Calculated properties

KAgTe (P4/nmm), +1.5% uniaxial strain along [100], other dimensions held
functional: PET-MAD-S 1.6+D3(BJ) (machine-learned potential)
energy relative to the unstrained structure: 1.022 meV per atom
uniaxial stress (tension positive): 0.748 GPa

ordered CdS0.5Se0.5 (R3m, rhombohedral), under biaxial strain of -3% in the (0001) plane
functional: SevenNet-l3i5+D3(BJ) (machine-learned potential)
energy relative to the unstrained structure: 12.00 meV per atom
average in-plane stress (tensile positive): -2.400 GPa

3R-tungsten(IV) sulfide (R3m, rhombohedral), under biaxial strain of -4.5% in the (0001) plane
functional: DFT-LDA
energy relative to the unstrained structure: 74.17 meV per atom
average in-plane stress (tensile positive): -16.75 GPa

Ni2BaAs2 (C2/m, monoclinic), under biaxial strain of +2% in the (001) plane
functional: CHGNet 0.3.0 (machine-learned potential)
energy relative to the unstrained structure: 1.521 meV per atom
average in-plane stress (tensile positive): 0.858 GPa

Ag2Li (Fd-3m, cubic), +2% (001) biaxial strain, out-of-plane dimension fixed
functional: MACE-MPA-0 (machine-learned potential)
energy relative to the unstrained structure: 4.777 meV per atom
average in-plane stress (tensile positive): 1.784 GPa

ordered W0.75Mo0.25S0.5Se1.5 (P3m1, trigonal), uniaxially strained by -3% along [1-100], zero transverse strain
functional: rev-vdW-DF2
energy relative to the unstrained structure: 12.01 meV per atom
uniaxial stress (tension positive): -6.549 GPa

CrWS2Se2 (P3m1, trigonal), under biaxial strain of -1% in the (0001) plane
functional: PET-MAD-S 1.6+D3(BJ) (machine-learned potential)
energy relative to the unstrained structure: 2.895 meV per atom
average in-plane stress (tensile positive): -2.530 GPa

ordered Hf0.5Ti0.5O2 (I-4m2, tetragonal), +1.5% (001) biaxial strain, out-of-plane dimension fixed
functional: PET-MAD-S 1.6 (machine-learned potential)
energy relative to the unstrained structure: 7.967 meV per atom
average in-plane stress (tensile positive): 6.458 GPa

WMo3S8 (Imm2), -1% biaxial strain in the (010) plane
functional: GFN1-xTB (tight binding)
remark: doubtful: it relaxed to a cell whose proportions differ from the given one's by over 8%
energy relative to the unstrained structure: 2.195 meV per atom
average in-plane stress (tensile positive): -2.057 GPa

perovskite KZnF3 (Pm-3m), -0.75% uniaxial strain along [001]
functional: PET-OMat-S (machine-learned potential)
energy relative to the unstrained structure: 0.249 meV per atom
uniaxial stress (tension positive): -0.738 GPa

ceria (CeO2) (Fm-3m), +2% uniaxial strain along [110]
functional: DFT (PBE)
energy relative to the unstrained structure: 2.416 meV per atom
uniaxial stress (tension positive): 2.888 GPa

TiSi2C3 (I-4m2, tetragonal), +2% (001) biaxial strain, out-of-plane dimension fixed
functional: PET-OMat-S (machine-learned potential)
energy relative to the unstrained structure: 11.52 meV per atom
average in-plane stress (tensile positive): 7.738 GPa

Ti2PbSrO6 (Imm2, orthorhombic), -1.5% axial strain in the [001] direction
functional: HSE06 hybrid DFT
remark: doubtful: it includes the strain energy of another functional's geometry
energy relative to the unstrained structure: 0.267 meV per atom

Ta2O5 (Cmmm), +3% uniaxial strain along [001]
functional: MACE-MPA-0 (machine-learned potential)
energy relative to the unstrained structure: 22.91 meV per atom
uniaxial stress (tension positive): 16.57 GPa

NiIrTi2Si2 (Pmn21, orthorhombic), +3% (100) biaxial strain, out-of-plane dimension fixed
functional: CHGNet 0.3.0 (machine-learned potential)
energy relative to the unstrained structure: 27.52 meV per atom
average in-plane stress (tensile positive): 9.847 GPa

VF2Cl (P4/mmm, tetragonal), under biaxial strain of +0.5% in the (110) plane
functional: PET-OMat-S (machine-learned potential)
energy relative to the unstrained structure: 0.309 meV per atom
average in-plane stress (tensile positive): 0.553 GPa

Ti4Nb2C3N3 (Pm), +1.6% biaxial strain in the (001) plane
functional: SevenNet-l3i5 (machine-learned potential)
energy relative to the unstrained structure: 7.653 meV per atom
average in-plane stress (tensile positive): 7.242 GPa

PtRh (R-3m, rhombohedral), under biaxial strain of -1.6% in the (0001) plane
functional: DFT (PBE)
remark: doubtful
energy relative to the unstrained structure: 11.57 meV per atom

SrTaNb2C6 (Cm), -3.6% biaxial strain in the (010) plane
functional: PET-MAD-S 1.6 (machine-learned potential)
energy relative to the unstrained structure: 27.19 meV per atom
average in-plane stress (tensile positive): -10.04 GPa

ordered Hf0.4Zr0.2Ti0.4N (Cm, monoclinic), under biaxial strain of +2.4% in the (010) plane
functional: DFT (PBE)
remark: doubtful
energy relative to the unstrained structure: 20.43 meV per atom

cubic Cs3AlF6 (Fm-3m), +1% uniaxial strain along [110], other dimensions held
functional: DFT (PBEsol)
energy relative to the unstrained structure: 0.309 meV per atom
uniaxial stress (tension positive): 0.472 GPa

Al2Sc2InYN6 (C2, monoclinic), uniaxially strained by +1.6% along [010], zero transverse strain
functional: DFT (PBE)
energy relative to the unstrained structure: 2.987 meV per atom
uniaxial stress (tension positive): 5.727 GPa

cubic barium zirconium oxide, +3% (001) biaxial strain, out-of-plane dimension fixed
functional: PET-MAD-S 1.6+D3(BJ) (machine-learned potential)
energy relative to the unstrained structure: 29.37 meV per atom
average in-plane stress (tensile positive): 9.842 GPa

ordered PbS0.5Se0.5 (P2/m, monoclinic), +2% (010) biaxial strain, out-of-plane dimension fixed
functional: PET-MAD-S 1.6 (machine-learned potential)
energy relative to the unstrained structure: 7.947 meV per atom
average in-plane stress (tensile positive): 2.162 GPa

rocksalt titanium(III) nitride (Fm-3m, cubic), under biaxial strain of +2% in the (110) plane
functional: GFN1-xTB (tight binding)
energy relative to the unstrained structure: 9.205 meV per atom
average in-plane stress (tensile positive): 7.508 GPa

ordered Zr0.25Ti0.75Si2 (C222, orthorhombic), under biaxial strain of +0.5% in the (001) plane
functional: PET-OMAD-S (machine-learned potential)
energy relative to the unstrained structure: 0.761 meV per atom
average in-plane stress (tensile positive): 1.661 GPa

Y2Sc4InN7 (R3m), +1% biaxial strain in the (11-20) plane
functional: PET-MAD-S 1.6 (machine-learned potential)
energy relative to the unstrained structure: 3.153 meV per atom
average in-plane stress (tensile positive): 3.945 GPa

carbon (R-3m, rhombohedral), +1% axial strain in the [1-100] direction
functional: vdW-DF2
energy relative to the unstrained structure: 2.708 meV per atom
uniaxial stress (tension positive): 9.279 GPa

CuAu-ordered In0.5Ga0.5Sb, +0.8% axial strain in the [100] direction
functional: PET-OMat-S (machine-learned potential)
energy relative to the unstrained structure: 0.363 meV per atom
uniaxial stress (tension positive): 0.440 GPa

orthorhombic BaI2 (Pnma), +1.5% biaxial strain in the (001) plane
functional: MACE-MPA-0 (machine-learned potential)
energy relative to the unstrained structure: 1.704 meV per atom
average in-plane stress (tensile positive): 0.394 GPa

Fe9PtPdNi (Amm2), -3% biaxial strain in the (100) plane
functional: DFT (PBEsol)
remark: doubtful
energy relative to the unstrained structure: 8.961 meV per atom

SnIn4Ag3 (Pm, monoclinic), -1% axial strain in the [001] direction
functional: MACE-MPA-0 (machine-learned potential)
energy relative to the unstrained structure: 0.136 meV per atom
uniaxial stress (tension positive): -0.177 GPa